{"compound": "α-Al₂O₃", "system": "O–Hf defect pair (Oᵢ–Hf_Al), charge -1, C1 symmetry", "method": "HSE06 at r2SCAN's lattice", "mean O–Al distance over 2 neighbors of the defect O atom in a 80-site cell with one k-point [Å]": 1.896}